First-principles data

derived from AMSET without the carriers' screening of phonons (r2SCAN's bands fitted to HSE06's, with spin-orbit coupling), and from the phonons' Boltzmann equation (r2SCAN+rVV10) predicts that GeSc2Te4 in C2/m has a ZT_max (n-type, T = 600 K, κph scaled from 300 K) of 1.109.

HSE gives Ga2GeO5 in I41/amd (temperature: 300) a BTE-calculated κ_latt in the direction of easiest heat flow at 300 K (DFT-HSE06) of 4.95 W m⁻¹ K⁻¹, a HSE06-BTE average κ_lat at 300 K with no isotope scattering of 4.01 W m⁻¹ K⁻¹, a fractional four-phonon scattering rate Γ4/Γ_tot of heat-carrying phonons at 300 K from the HSE06 Boltzmann transport equation (BTE) of 18.3 %, a Λ50 at 300 K (phonon BTE, HSE06) of 6.0 nm, a lattice thermal conductivity along the a axis at 300 K from the Boltzmann transport equation with HSE06 of 4.95 W m⁻¹ K⁻¹ and a HSE06 phonon thermal conductivity in the b direction at 300 K from Boltzmann transport theory of 4.95 W m⁻¹ K⁻¹.

G0W0@r2SCAN gives ZnHf2O5 in Cmcm (start: r²SCAN) a lowest direct Eg^QP (G0W0 from r2SCAN) of 6.23 eV and an energy of the minimum direct gap above Eg in r²SCAN-based G₀W₀ of 0.05 eV.

HSE predicts that Cd3O7Zr2 in Cmc21 has a calculated min. direct gap of 3.56 eV, a ρ_calc of 6.70 g/cm3 and a formation energy ΔEcp relative to the most competing phases of 31 meV atom⁻¹.

GGA-PBEsol predicts that ordered MgTe0.75S0.25 in Pmm2 (temperature: 300) has a phonon thermal conductivity κph in the best heat-conducting direction at 300 K (Boltzmann transport, PBEsol functional) of 6.65 W m⁻¹ K⁻¹, an average lattice thermal conductivity of the isotopically pure crystal at 300 K (BTE, PBEsol) of 5.70 W m⁻¹ K⁻¹, a four-phonon scattering fraction for heat-carrying phonons at 300 K (BTE, PBEsol) of 16.9 %, a MFP above which phonons contribute half of κL at 300 K from the Boltzmann transport equation with PBEsol of 76.9 nm, a lattice thermal conductivity along the a axis at 300 K from the Boltzmann transport equation with the PBEsol functional of 6.65 W m⁻¹ K⁻¹ and a BTE-calculated LTC parallel to the b axis at 300 K using the PBEsol functional of 5.04 W m⁻¹ K⁻¹.

r2SCAN+DMFT at 600 K with a fixed double counting, paramagnetic, with an assumed rate for phonons predicts that AlCo4Mn3 in I4/mmm has a dc resistivity ρ at T = 600 K (DMFT) of 148 μΩ·cm and a Seebeck coefficient S at T = 600 K from dynamical mean-field theory of 16.3 uV/K.

r2SCAN+rVV10 predicts that HgIn2Se3 in C2/m has a G of 8 GPa and an E-modulus of 21 GPa.

r²SCAN gives CeSi4Th in I-4m2 (remark: the magnetic order is undecided) a maximum atomic magnetic moment μ_max of 0.79 μB, a saturation magnetic polarisation Js of 0.00 T, an absolute value of the spin polarization at EF of 0.00 % and an E(lowest non-FM order) − E(FM) of -2 meV per magnetic atom.

r2SCAN+rVV10 with independent particles and HSE06's gap gives AlInS3 in P61 a Vd of 16.7, a spread in the absorption edge across light polarizations of 0.07 eV, an ion-clamped dielectric constant within the independent-particle approximation (IPA) of 5.26, a photovoltaic efficiency limit for an absorber thickness of 500 nm of 0.8 % and an α(589 nm) of 0.00 per μm.

r²SCAN gives CGe3Y5 in P63/mcm a calculated VBM–CBM gap of 0.0 eV.

r2SCAN+rVV10 gives magnesium cyanamide (MgCN2) in R-3m a largest eigenvalue of κ_lat (r2SCAN, phonon BTE, T = 300 K) of 27.75 W m⁻¹ K⁻¹.

Boltzmann equation in r2SCAN+U predicts that C2FeMgO6 in R-3 (remark: without scattering by spins) has a ratio of maximum to minimum directional lattice thermal conductivity at 300 K from the Boltzmann transport equation with r2SCAN+U of 1.23, a r2SCAN+U BTE phonon thermal conductivity κph in the direction of poorest heat conduction at 300 K of 8.58 W m⁻¹ K⁻¹ and a κl,avg at T = 300 K from r²SCAN+U of 9.65 W m⁻¹ K⁻¹.

r²SCAN gives the Rh2Sc7Se2(001) surface in Imm2 a surface energy per unit area of 1.1 J/m^2.

Boltzmann equation in r2SCAN+rVV10 gives CuIn2PSe2 in I-4m2 an off-diagonal share of the lattice thermal conductivity at 300 K from r2SCAN Boltzmann transport of 0.95 %, a ratio of maximum to minimum directional lattice thermal conductivity at 300 K from the Boltzmann transport equation with the r2SCAN functional of 1.35, a lowest directional κL at 300 K (r2SCAN, phonon BTE) of 7.69 W m⁻¹ K⁻¹, a mean relative phonon linewidth at 300 K (BTE, r2SCAN) of 2.78 % and a mean phonon thermal conductivity κph at 300 K calculated using r2SCAN with van der Waals corrections of 9.5 W m⁻¹ K⁻¹.

AMSET without the carriers' screening of phonons (r2SCAN's bands fitted to HSE06's, with spin-orbit coupling) gives stannite-type CuInS4Zn2 an AMSET-calculated hole mobility μh at 600 K of 12 cm²/(V s), an AMSET power factor S²σ at optimal hole doping at 600 K of 17.6 μW/(cm K²), a p-type Seebeck coefficient S (10¹⁹ cm⁻³, 600 K, AMSET) of 484 uV/K, a maximum p-type thermoelectric figure of merit at 600 K (assumed κL) of 0.65, a second-best-axis μp at 600 K computed with AMSET of 12 cm²/(V s) and a polar optical phonon scattering rate of holes in the pure crystal at 600 K of 155.2 per ps.

r²SCAN predicts that tetragonal silver indium sulfide has an E_f of -0.6 eV/atom.